Relaxed structures from a DFT study of SF6 adsorbed on α-cristobalite SiO2(101) with 4.9 F per nm²

They can include metastable forms and reference structures, such as a clean host or a free molecule. Learned potentials proposed many of the starting structures, and made any amorphous part.

A slab (F14H8O56SSi32), relaxed in r2SCAN+rVV10 with the first 40 atoms held:
111
Lattice="12.8567 0 0 -2.0524 12.6918 0 0 0 29" pbc="T T F"
H 7.08 2.814 5
H 3.353 5.987 5
H -0.375 9.16 5
H 8.755 12.333 5
H 1.73 0.184 5.474
H 10.859 3.357 5.474
H 7.132 6.53 5.474
H 3.405 9.703 5.474
O 5.86 1.102 6.332
O 2.133 4.275 6.332
O 11.262 7.448 6.332
O 7.535 10.621 6.332
Si 6.589 2.542 6.355
Si 2.862 5.715 6.355
Si -0.866 8.888 6.355
Si 8.264 12.061 6.355
Si 2.254 0.294 6.843
O 9.267 0.518 6.773
Si 11.383 3.467 6.843
O 5.539 3.691 6.773
Si 7.656 6.64 6.843
O 1.812 6.864 6.773
Si 3.929 9.813 6.843
O 10.941 10.037 6.773
O 0 2.816 6.898
O 9.129 5.989 6.898
O 5.402 9.162 6.898
O 1.675 12.335 6.898
Si 5.232 0.017 7.345
O 2.383 1.84 7.29
Si 1.505 3.19 7.345
O 11.512 5.013 7.29
Si 10.634 6.363 7.345
O 7.785 8.186 7.29
Si 6.907 9.536 7.345
O 4.058 11.358 7.29
O 7.806 2.577 7.414
O 4.078 5.75 7.414
O 0.351 8.923 7.414
O 9.48 12.096 7.414
Si 9.104 1.718 7.845
Si 5.376 4.892 7.845
Si 1.649 8.065 7.845
Si 10.778 11.237 7.845
O 10.408 2.673 7.866
O 6.68 5.846 7.866
O 2.953 9.019 7.866
O -0.774 12.192 7.866
O 5.264 0.647 8.833
O 1.535 3.819 8.833
O 10.667 6.994 8.833
O 6.939 10.163 8.834
O 8.904 1.123 9.33
O 5.174 4.3 9.331
O 1.442 7.472 9.329
O 10.578 10.643 9.331
Si 4.711 0.358 10.321
O 0.247 2.101 10.316
Si 0.989 3.537 10.324
O 9.385 5.273 10.314
Si 10.119 6.712 10.323
O 5.662 8.436 10.316
Si 6.39 9.878 10.324
O 1.924 11.611 10.303
O 3.655 1.502 10.741
O -0.057 4.69 10.744
O 9.07 7.864 10.739
O 5.34 11.028 10.741
Si 9.515 1.271 10.82
Si 5.79 4.439 10.82
Si 2.062 7.619 10.816
Si -1.665 10.791 10.82
O 10.987 0.613 10.886
O 7.266 3.79 10.873
O 3.534 6.963 10.865
O -0.195 10.131 10.883
O 9.66 2.823 11.241
O 2.206 9.17 11.242
O -1.522 12.344 11.24
Si 12.495 0.987 11.307
Si 8.771 4.16 11.303
O 5.921 5.988 11.258
Si 5.037 7.329 11.307
Si 1.314 10.505 11.302
O 5.925 0.395 11.382
O 2.208 3.573 11.379
O 11.334 6.752 11.382
O 7.606 9.923 11.384
O 8.532 0.492 11.828
Si 3.506 2.716 11.796
O 4.823 3.636 11.823
Si -0.22 5.902 11.798
O 1.082 6.843 11.83
Si 8.909 9.072 11.798
O 10.211 10.014 11.832
Si 5.178 12.24 11.796
F 12.53 1.557 12.771
F 8.8 4.731 12.767
F 5.061 7.914 12.766
F 1.35 11.083 12.763
F 3.295 2.141 13.237
F -0.43 5.325 13.24
F 8.701 8.489 13.237
F 4.972 11.66 13.237
F 3.327 5.557 13.505
F 1.936 4.371 14.773
F 1.924 6.591 14.892
S 3.018 5.474 15.061
F 4.116 4.359 15.208
F 4.103 6.577 15.328
F 2.709 5.389 16.596

A slab (F14H8O56SSi32), relaxed in r2SCAN+rVV10 with the first 40 atoms held:
111
Lattice="12.8567 0 0 -2.0524 12.6918 0 0 0 29" pbc="T T F"
H 7.08 2.814 5
H 3.353 5.987 5
H -0.375 9.16 5
H 8.755 12.333 5
H 1.73 0.184 5.474
H 10.859 3.357 5.474
H 7.132 6.53 5.474
H 3.405 9.703 5.474
O 5.86 1.102 6.332
O 2.133 4.275 6.332
O 11.262 7.448 6.332
O 7.535 10.621 6.332
Si 6.589 2.542 6.355
Si 2.862 5.715 6.355
Si -0.866 8.888 6.355
Si 8.264 12.061 6.355
Si 2.254 0.294 6.843
O 9.267 0.518 6.773
Si 11.383 3.467 6.843
O 5.539 3.691 6.773
Si 7.656 6.64 6.843
O 1.812 6.864 6.773
Si 3.929 9.813 6.843
O 10.941 10.037 6.773
O 0 2.816 6.898
O 9.129 5.989 6.898
O 5.402 9.162 6.898
O 1.675 12.335 6.898
Si 5.232 0.017 7.345
O 2.383 1.84 7.29
Si 1.505 3.19 7.345
O 11.512 5.013 7.29
Si 10.634 6.363 7.345
O 7.785 8.186 7.29
Si 6.907 9.536 7.345
O 4.058 11.358 7.29
O 7.806 2.577 7.414
O 4.078 5.75 7.414
O 0.351 8.923 7.414
O 9.48 12.096 7.414
Si 9.103 1.718 7.847
Si 5.376 4.891 7.845
Si 1.649 8.064 7.845
Si 10.778 11.238 7.845
O 10.408 2.672 7.866
O 6.68 5.846 7.866
O 2.953 9.02 7.866
O -0.774 12.192 7.866
O 5.263 0.65 8.831
O 1.54 3.822 8.832
O 10.66 6.992 8.835
O 6.94 10.165 8.833
O 8.899 1.126 9.335
O 5.176 4.296 9.331
O 1.449 7.469 9.33
O 10.577 10.646 9.33
Si 4.726 0.363 10.324
O 0.272 2.078 10.297
Si 0.992 3.525 10.32
O 9.389 5.254 10.309
Si 10.116 6.697 10.325
O 5.665 8.439 10.319
Si 6.399 9.878 10.325
O 1.953 11.609 10.321
O 3.669 1.505 10.747
O -0.064 4.667 10.745
O 5.347 11.026 10.745
Si 9.521 1.265 10.823
Si 5.791 4.44 10.82
Si 2.065 7.609 10.819
O 9.058 7.834 10.758
Si -1.657 10.78 10.816
O 10.996 0.617 10.864
O 7.262 3.781 10.88
O 3.54 6.956 10.875
O -0.179 10.136 10.861
O 5.934 5.991 11.246
Si 12.502 0.981 11.298
O 9.656 2.814 11.258
Si 8.769 4.152 11.307
Si 5.045 7.328 11.306
O 2.207 9.159 11.251
Si 1.324 10.5 11.304
O -1.529 12.328 11.26
O 5.951 0.415 11.37
O 2.207 3.568 11.381
O 11.338 6.736 11.378
O 7.622 9.921 11.375
O 8.553 0.473 11.838
Si 3.509 2.719 11.8
O 4.813 3.659 11.831
Si -0.218 5.884 11.796
O 1.089 6.82 11.825
Si 8.916 9.06 11.801
O 10.24 9.968 11.819
Si 5.187 12.24 11.796
F 12.537 1.584 12.75
F 8.798 4.735 12.766
F 5.072 7.899 12.77
F 1.342 11.071 12.769
F 3.299 2.143 13.241
F -0.428 5.31 13.238
F 8.697 8.504 13.249
F 4.946 11.661 13.232
F 8.923 11.859 13.549
F 10.253 0.97 14.639
F 7.179 11.709 14.923
S 8.657 12.219 15.073
F 12.189 0.034 15.205
F 9.114 10.774 15.485
F 8.39 12.578 16.577

A slab (F14H8O56SSi32), relaxed in r2SCAN+rVV10 with the first 40 atoms held:
111
Lattice="12.8567 0 0 -2.0524 12.6918 0 0 0 29" pbc="T T F"
H 7.08 2.814 5
H 3.353 5.987 5
H -0.375 9.16 5
H 8.755 12.333 5
H 1.73 0.184 5.474
H 10.859 3.357 5.474
H 7.132 6.53 5.474
H 3.405 9.703 5.474
O 5.86 1.102 6.332
O 2.133 4.275 6.332
O 11.262 7.448 6.332
O 7.535 10.621 6.332
Si 6.589 2.542 6.355
Si 2.862 5.715 6.355
Si -0.866 8.888 6.355
Si 8.264 12.061 6.355
Si 2.254 0.294 6.843
O 9.267 0.518 6.773
Si 11.383 3.467 6.843
O 5.539 3.691 6.773
Si 7.656 6.64 6.843
O 1.812 6.864 6.773
Si 3.929 9.813 6.843
O 10.941 10.037 6.773
O 0 2.816 6.898
O 9.129 5.989 6.898
O 5.402 9.162 6.898
O 1.675 12.335 6.898
Si 5.232 0.017 7.345
O 2.383 1.84 7.29
Si 1.505 3.19 7.345
O 11.512 5.013 7.29
Si 10.634 6.363 7.345
O 7.785 8.186 7.29
Si 6.907 9.536 7.345
O 4.058 11.358 7.29
O 7.806 2.577 7.414
O 4.078 5.75 7.414
O 0.351 8.923 7.414
O 9.48 12.096 7.414
Si 9.104 1.718 7.845
Si 5.376 4.892 7.845
Si 1.648 8.064 7.847
Si 10.778 11.237 7.846
O 10.408 2.673 7.866
O 6.681 5.846 7.866
O 2.953 9.018 7.866
O -0.775 12.192 7.866
O 5.259 0.645 8.834
O 1.536 3.819 8.833
O 10.665 6.995 8.832
O 6.941 10.167 8.832
O 8.905 1.123 9.331
O 5.175 4.3 9.331
O 1.444 7.473 9.334
O 10.579 10.642 9.331
Si 4.715 0.353 10.325
O 0.262 2.097 10.325
Si 0.997 3.536 10.326
O 9.407 5.266 10.326
Si 10.128 6.711 10.325
O 5.675 8.426 10.302
Si 6.395 9.873 10.322
O 1.934 11.603 10.312
O -0.052 4.685 10.746
O 9.073 7.854 10.748
O 5.339 11.015 10.746
Si 9.521 1.264 10.82
O 3.659 1.493 10.755
Si 5.798 4.435 10.818
Si 2.067 7.613 10.821
Si -1.662 10.787 10.82
O 10.995 0.61 10.877
O 7.276 3.791 10.862
O 3.542 6.963 10.861
O -0.191 10.127 10.881
O -1.518 12.338 11.244
Si 12.5 0.982 11.308
O 9.663 2.814 11.25
Si 8.779 4.154 11.307
O 5.926 5.983 11.261
Si 5.046 7.327 11.299
O 2.206 9.162 11.254
Si 1.316 10.499 11.308
O 5.937 0.393 11.379
O 2.222 3.579 11.375
O 11.354 6.764 11.373
O 7.611 9.918 11.381
O 8.544 0.476 11.827
Si 3.514 2.716 11.8
O 4.839 3.625 11.823
Si -0.213 5.899 11.798
O 1.099 6.827 11.84
Si 8.912 9.068 11.801
O 10.216 10.008 11.833
Si 5.184 12.232 11.797
F 12.525 1.548 12.775
F 8.795 4.721 12.773
F 5.076 7.925 12.753
F 1.345 11.077 12.769
F 3.293 2.155 13.246
F -0.448 5.32 13.235
F 8.702 8.492 13.242
F 4.974 11.658 13.239
F 3.407 5.501 13.521
F 2.891 7.312 14.71
F 1.752 5.427 15.008
S 3.269 5.828 15.069
F 4.789 6.224 15.112
F 3.648 4.34 15.406
F 3.132 6.153 16.598

A slab (F14H8O56SSi32), relaxed in r2SCAN+rVV10 with the first 40 atoms held:
111
Lattice="12.8567 0 0 -2.0524 12.6918 0 0 0 29" pbc="T T F"
H 7.08 2.814 5
H 3.353 5.987 5
H -0.375 9.16 5
H 8.755 12.333 5
H 1.73 0.184 5.474
H 10.859 3.357 5.474
H 7.132 6.53 5.474
H 3.405 9.703 5.474
O 5.86 1.102 6.332
O 2.133 4.275 6.332
O 11.262 7.448 6.332
O 7.535 10.621 6.332
Si 6.589 2.542 6.355
Si 2.862 5.715 6.355
Si -0.866 8.888 6.355
Si 8.264 12.061 6.355
Si 2.254 0.294 6.843
O 9.267 0.518 6.773
Si 11.383 3.467 6.843
O 5.539 3.691 6.773
Si 7.656 6.64 6.843
O 1.812 6.864 6.773
Si 3.929 9.813 6.843
O 10.941 10.037 6.773
O 0 2.816 6.898
O 9.129 5.989 6.898
O 5.402 9.162 6.898
O 1.675 12.335 6.898
Si 5.232 0.017 7.345
O 2.383 1.84 7.29
Si 1.505 3.19 7.345
O 11.512 5.013 7.29
Si 10.634 6.363 7.345
O 7.785 8.186 7.29
Si 6.907 9.536 7.345
O 4.058 11.358 7.29
O 7.806 2.577 7.414
O 4.078 5.75 7.414
O 0.351 8.923 7.414
O 9.48 12.096 7.414
Si 9.104 1.718 7.845
Si 5.376 4.891 7.845
Si 1.649 8.065 7.844
Si 10.778 11.237 7.847
O 10.408 2.673 7.866
O 6.68 5.847 7.866
O 2.954 9.019 7.866
O -0.774 12.191 7.866
O 5.268 0.649 8.832
O 1.531 3.819 8.835
O 10.666 6.993 8.832
O 6.938 10.17 8.831
O 8.904 1.122 9.331
O 5.176 4.296 9.33
O 1.447 7.472 9.329
O 10.573 10.646 9.334
Si 4.718 0.354 10.32
O 0.256 2.085 10.311
Si 0.985 3.527 10.325
O 9.389 5.27 10.32
Si 10.124 6.709 10.325
O 5.676 8.44 10.32
Si 6.399 9.885 10.323
O 1.942 11.602 10.297
O 3.664 1.5 10.742
O 9.074 7.858 10.742
O 5.344 11.029 10.745
Si 9.518 1.269 10.82
Si 5.792 4.439 10.819
O -0.071 4.666 10.756
Si 2.069 7.609 10.816
Si -1.662 10.786 10.822
O 10.988 0.609 10.882
O 7.266 3.784 10.877
O 3.547 6.965 10.862
O -0.188 10.136 10.865
O 9.662 2.821 11.242
O 5.935 5.989 11.247
Si 12.495 0.981 11.308
Si 8.772 4.157 11.306
Si 5.05 7.33 11.304
O 2.199 9.158 11.256
Si 1.318 10.502 11.297
O -1.525 12.335 11.255
O 5.931 0.397 11.382
O 2.206 3.566 11.379
O 11.348 6.752 11.375
O 7.623 9.936 11.371
O 8.537 0.492 11.832
Si 3.508 2.714 11.795
O 4.814 3.653 11.826
Si -0.215 5.891 11.8
O 1.109 6.8 11.819
Si 8.912 9.071 11.796
O 10.225 9.998 11.838
Si 5.182 12.241 11.8
F 1.354 11.103 12.749
F 12.525 1.56 12.769
F 8.8 4.725 12.771
F 5.07 7.899 12.769
F 3.3 2.138 13.236
F -0.434 5.334 13.248
F 8.674 8.489 13.23
F 4.974 11.662 13.24
F -0.229 8.681 13.545
F -0.91 10.508 14.623
F 10.891 8.577 14.931
S -0.478 9.06 15.067
F 1.012 9.54 15.185
F -0.045 7.61 15.49
F -0.729 9.438 16.57
